Computed values

Compound & Space group & System & Method & Remark & Top optical phonon [cm-1] \\
\hline
Ti3Co13 & P-6m2 & - & EAM (force field) & without LO-TO splitting & 348 \\
LiC2S2 & C2/m, No. 12 & - & PBEsol & without LO-TO splitting & 1480 \\
Zr8Ir5RhPd2 & Cm, No. 8 & - & PET-OMat-S (machine-learned potential) & without LO-TO splitting & 215 \\
YNaO2 & P63/mmc, No. 194 & on the lattice of YAgO2 & PBEsol & without LO-TO splitting & 671 \\
TiPt2Al & P4/mmm & -1% biaxial strain in the (001) plane & rev-vdW-DF2 & without LO-TO splitting & 341 \\
Rh7Si & Fm-3m, No. 225 & - & GFN1-xTB (tight binding) & without LO-TO splitting & 236 \\
Rb2KI3Br6 & C2/m, No. 12 & - & PET-OMAD-S (machine-learned potential) & without LO-TO splitting & 182 \\
La2ScTe & R-3m, No. 166 & - & SevenNet-l3i5 (machine-learned potential) & without LO-TO splitting & 141 \\
MgY3Al2 & P4/mmm, No. 123 & - & PBEsol & without LO-TO splitting & 238 \\
Ca2TeSe2 & I4/mmm, No. 139 & - & MACE-MPA-0 (machine-learned potential) & without LO-TO splitting & 191 \\
LaCoIr & Imma, No. 74 & - & PBEsol & without LO-TO splitting & 217 \\
ordered Mg0.5Zn0.5S0.5Se0.5 & Pm, No. 6 & -0.8% biaxial strain in the (001) plane & PBEsol & without LO-TO splitting & 360 \\
TiTaAl6 & C2/m & - & PET-OMat-S (machine-learned potential) & without LO-TO splitting & 342 \\
W3VSi8 & Cmmm, No. 65 & - & MACE-MPA-0 (machine-learned potential) & without LO-TO splitting & 400 \\
ordered ScVSi0.5Ge0.5 & I4mm, No. 107 & - & PET-OMat-S (machine-learned potential) & without LO-TO splitting & 338 \\
fluorite-type gold dialuminide & - & - & PBEsol & without LO-TO splitting & 265 \\
C16H22S8 & P-1, No. 2 & - & r²SCAN+D3(BJ) & without LO-TO splitting & 3143 \\
Cr4ZrSe8 & P-3m1, No. 164 & - & SevenNet-l3i5 (machine-learned potential) & without LO-TO splitting & 291 \\
C12H4I4O2S4 & P-1, No. 2 & at 4.5 GPa & rVV10 & without LO-TO splitting & 3178 \\
VNi5As & P4/mmm, No. 123 & - & LDA & without LO-TO splitting & 310 \\
LaPt4Ag & F-43m, No. 216 & - & PBEsol & without LO-TO splitting & 237 \\
Fe2Co2In & R-3m, No. 166 & - & PBEsol & without LO-TO splitting & 262 \\
Sn6Se5 & C2/m, No. 12 & - & MACE-MPA-0 (machine-learned potential) & without LO-TO splitting & 150 \\
W2N3Cl3 & Pm, No. 6 & - & rVV10 & without LO-TO splitting & 810 \\
VRuNiPt & Pmmm, No. 47 & - & MACE-MPA-0 (machine-learned potential) & without LO-TO splitting & 212 \\
Au2TlInS4 & P2221, No. 17 & - & PET-MAD-S 1.6 (machine-learned potential) & without LO-TO splitting & 341 \\
Ni8As2P & C2/m, No. 12 & - & MACE-MPA-0 (machine-learned potential) & without LO-TO splitting & 372 \\
Ir3RhAl4 & P2/m, No. 10 & - & PET-MAD-S 1.6 (machine-learned potential) & without LO-TO splitting & 376 \\
RhAu3Cu4 & I4/mmm & - & MACE-MPA-0 (machine-learned potential) & without LO-TO splitting & 200 \\
CrRhAu & P4/nmm, No. 129 & - & MACE-MPA-0 (machine-learned potential) & not the ground state; without LO-TO splitting & 225 \\
TaRhCu4 & F-43m, No. 216 & - & HSE06 & without LO-TO splitting & 385 \\
Hf3Pt & Pm-3n, No. 223 & - & PBEsol & without LO-TO splitting & 207 \\